{"compound": "PtAg2(10-11) surface", "space_group": "P-3m1, no. 164", "system": "4.6 Å thick layer", "method": "r²SCAN+SOC", "work function φ [eV]": 4.8}
{"compound": "V2RhGa(100) surface", "space_group": "I4/mmm, no. 139", "system": "8.2 Å thick layer", "method": "DFT (PBEsol)", "work function φ [eV]": 4.7}
{"compound": "MgCuP(10-10) surface", "space_group": "P6_3mc, no. 186", "system": "10.2 Å thick layer", "method": "r2SCAN meta-GGA", "remark": "doubtful", "work function φ [eV]": 4.2}
{"compound": "RuCo5Al6(010) surface", "space_group": "Cmmm, no. 65", "system": "6.0 Å thick layer", "method": "r2SCAN meta-GGA", "work function φ [eV]": 4.8}
{"compound": "Sc3Pt2", "system": "slab cut parallel to the (10-10) plane, ca. 12 Å thick, outermost platinum exchanged for nickel", "method": "r2SCAN meta-GGA", "work function φ [eV]": 3.6}
{"compound": "MnFeGa(110) surface", "space_group": "I4mm, no. 107", "system": "5.5 Å thick layer", "method": "DFT (PBEsol)", "remark": "doubtful", "work function φ [eV]": 4.7}
{"compound": "WRh5(010) surface", "space_group": "Amm2, no. 38", "system": "5.4 Å thick layer", "method": "DFT (PBEsol)", "work function φ [eV]": 4.7}
{"compound": "Pd7In", "system": "slab cut parallel to the (100) plane, ca. 8 Å thick, outermost indium exchanged for aluminum", "method": "r2SCAN meta-GGA", "work function φ [eV]": 5.0}
{"compound": "YScCu", "system": "slab cut parallel to the (110) plane, thickness: approx. 12 Å, indexing: ordered cell, substitution: Pd for outermost Cu", "method": "HSE06 hybrid DFT", "work function φ [eV]": 3.2}
{"compound": "Cu2Al5(110) surface", "space_group": "I4/mmm, no. 139", "system": "9.9 Å thick layer", "method": "GAM", "work function φ [eV]": 4.3}
{"compound": "ScPdSi", "space_group": "P-6m2", "system": "(11-20) surface, 10.6 Å film", "method": "HSE06 hybrid DFT", "remark": "doubtful: the cells may differ in a second way, such as a distortion that only some of them made, so their differences needn't come from the stated change", "work function φ [eV]": 4.2}
{"compound": "zirconium(I) chloride", "space_group": "P-3m1, no. 164", "system": "ultrathin sheet, 2L", "method": "mTASK", "work function φ [eV]": 4.0}
{"compound": "LaMnRuP2(100) surface", "space_group": "I-4m2, no. 119", "system": "8.0 Å thick layer", "method": "HSE06 hybrid DFT", "remark": "doubtful", "work function φ [eV]": 3.5}
{"compound": "La2NiSn4(110) surface", "space_group": "Amm2, no. 38", "system": "8.0 Å thick layer", "method": "HSE12s", "work function φ [eV]": 3.6}
{"compound": "Sc5HfZn6", "system": "slab cut parallel to the (010) plane, slab thickness ca. 14 Å, Miller indices {110} in the underlying cubic lattice, Y substitution at the outermost Sc positions", "method": "HSE06 hybrid DFT", "work function φ [eV]": 3.2}
{"compound": "ordered Hf2In0.5Ga0.5N(11-20) surface", "space_group": "P-6m2, no. 187", "system": "8.0 Å thick layer", "method": "r²SCAN+SOC", "work function φ [eV]": 3.4}